Simulation summary

According to r2SCAN, Sc4Ru3Ag (P4/mmm) has a states at the Fermi level per eV per atom of its element (Sc 3d) of 0.43, a states at the Fermi level per eV per atom of its element (Ru 4d) of 0.29 and a states at the Fermi level per eV per atom of its element (Ag 4d) of 0.055. According to r2SCAN, FeCrB (C2/m) has a states at the Fermi level per eV per atom of its element (Cr 3d) of 0.86, a states at the Fermi level per eV per atom of its element (Fe 3d) of 0.53 and a states at the Fermi level per eV per atom of its element (B 2p) of 0.067. According to r2SCAN, Rh3Sr2Si (R-3m) has a states at the Fermi level per eV per atom of its element (Sr 4d) of 0.16, a states at the Fermi level per eV per atom of its element (Rh 4d) of 0.53 and a states at the Fermi level per eV per atom of its element (Si 3p) of 0.43. At the r2SCAN level, SrIn3 (Cmcm) shows a states at the Fermi level per eV per atom of its element (Sr 4d) of 0.42, a states at the Fermi level per eV per atom of its element (In 5s) of 0.064 and a states at the Fermi level per eV per atom of its element (In 5p) of 0.36.